First-principles data

Within r²SCAN, Pd3Te2 [#155] (no spin) is found to have a density of 8.87 g/cm³, a cohesive energy of 3.76 eV/atom and a states at Fermi level of 0.337 per eV per atom. Experimentally, Pd3Te2 (Rh3Te2 type, Cmcm) has a density of 9.87 g/cm³ (X-ray density, X-ray diffraction).
Within r2SCAN+rVV10, ZnIn2GeN4 [#82] is found to have a net moment of 0.00 μB per atom.
Within r2SCAN+U, Na3CaFe2(PO4)3 [Cmcm] is found to have a largest atomic moment of 3.43 μB, a magnetisation of 0.00 T and a lead of parallel spins over the best other order of -2 meV per magnetic atom.
Within HSE06, BeCdSn2P4 [#82] is found to have a volume of 22.4 Å³ per atom.
Within r²SCAN, the (510) facet of Sn4Sb [#12] is found to have a surface energy of 0.45 J/m².
In5Ga2 [#72] was studied in r²SCAN, where its net moment equals 0.00 μB per atom.
Within Boltzmann equation in r2SCAN, Zn2SiO4 phase II (temperature: 300) is found to have a mean lattice thermal conductivity at 300 K by the Boltzmann equation in r2SCAN of 10.45 W/(m K), a lattice thermal conductivity in its worst direction at 300 K by the Boltzmann equation in r2SCAN of 10.22 W/(m K), a ratio of the best direction's lattice thermal conductivity to the worst's at 300 K by the Boltzmann equation in r2SCAN of 1.07, a mean width of the phonons, as a share of their frequency, at 300 K by the Boltzmann equation in r2SCAN of 1.31 % and a share of the lattice thermal conductivity that is tunnelling between modes at 300 K by the Boltzmann equation in r2SCAN of 2.51 %.
Within r²SCAN, the (106) facet of HfTa7SbTeO25 [#38] (remark: may be polar) is found to have a surface energy of 1.01 J/m².
Within r²SCAN, ordered Cd0.5Zn0.5O [#31] is found to have a net moment of 0.00 μB per atom.
Ti2CuSn4 [#127] was studied in r²SCAN, where its energy of formation equals -0.13 eV per atom.
Within r²SCAN, Sr3TiGeO7 [#107] is found to have a shear modulus of 93 GPa and a Young's modulus of 232 GPa.
Within r²SCAN, Mg2BiI [#122] is found to have a shear modulus of 8 GPa and a Young's modulus of 21 GPa.
Within r²SCAN, TaMn [Pm-3m] is found to have a bulk modulus of 254 GPa.
Within PBEsol, Nb4CP3 [#194] is found to have a net moment of 0.00 μB per atom.
Within r²SCAN, the (11-20) surface of KNbS2 [R3m] is found to have an ionization potential of 2.39 eV.
Within r²SCAN, Y3IrO6 [#148] is found to have a shear modulus of 37 GPa and a Young's modulus of 99 GPa.